First-principles data

crystal & symmetry & system & theory & remark & result & experiment \\
\hline
orthorhombic Zn$_{2}$Cd$_{2}$MgO$_{5}$ & C222$_{1}$, No. 20 & - & PBEsol & - & mean electron mass 0.12 m_e & - \\
orthorhombic C$_{2}$N$_{2}$S & Pbca, No. 61 & +3% biaxial strain in the (100) plane & RS-DDH & - & computed smallest direct gap 6.773 eV & - \\
orthorhombic NiV$_{11}$ & Immm, No. 71 & - & HSE06 & - & density of states within about 0.4 eV of the Fermi level 0.796 states/eV per atom & - \\
orthorhombic CAuClSe & Cmcm, No. 63 & -1% biaxial strain in the (010) plane & rVV10 & - & volume 25 Å³/atom & - \\
monoclinic Re$_{2}$HfS$_{3}$Se$_{2}$Te & Cm, No. 8 & -1.6% biaxial strain in the (001) plane & rev-vdW-DF2 & - & computed band gap 0.4 eV & - \\
tetragonal Cu$_{3}$IrSc$_{4}$ & I4/mmm, No. 139 & I4/mmm order with 42% unlike pairs & HSE06 & - & density of states within about 0.4 eV of the Fermi level 0.510 states/eV per atom & - \\
NbSn2Se2Te4 & P3m1 & - & rVV10 & - & density of states within about 0.2 eV of the Fermi level 0.842 states/eV per atom & - \\
B20 MnSi & P2$_{1}$3, No. 198 & +1% biaxial strain in the (110) plane & AM05 & - & density of states within about 0.2 eV of the Fermi level 0.724 states/eV per atom; spin polarisation near the Fermi level -35.69 %; largest spin moment on one atom 0.984 μB & unstrained MnSi (B20, P213): ordered moment 0.4 μB (for Mn, approximate, low-temperature helical phase) \\
cubic NiO & Pm$\bar{3}$m, No. 221 & - & WC & not the ground state & net moment 0.9 μB/atom & - \\
tetragonal Cu$_{2}$Fe$_{4}$Ti$_{5}$Ta & I4/mmm, No. 139 & - & PBEsol & doubtful: the average over energy may be far from the value at the Fermi level itself, and can even change the other way & density of states within about 0.4 eV of the Fermi level 0.916 states/eV per atom & - \\
trigonal MgSr$_{2}$S$_{3}$ & P$\bar{3}$m1, No. 164 & - & HSE06+BSE & - & refractive index at 589 nm with excitons 2.428 & - \\
trigonal ordered Cs$_{0.5}$K$_{2.5}$P & P3m1, No. 156 & - & PBEsol+D3(BJ) & - & computed band gap 0.3 eV & - \\
trigonal Cu$_{2}$Mg$_{2}$Ba$_{3}$As$_{4}$ & P$\bar{3}$m1, No. 164 & - & r2SCAN & - & computed band gap 0.4 eV & - \\
rhombohedral WTiCSi & R3m, No. 160 & +2.4% biaxial strain in the (0001) plane & PBEsol & - & volume 13 Å³/atom & - \\
tetragonal Mo$_{2}$Co$_{4}$ZrTa & P$\bar{4}$m2, No. 115 & - & r2SCAN-L & - & computed band gap 0.0 eV & - \\
TaN & P63/mmc & on the lattice of HfN & r2SCAN & - & mean distance to the nearest neighbour 2.259 Å; mean distance from the Ta site to its 6 nearest neighbours 2.259 Å & - \\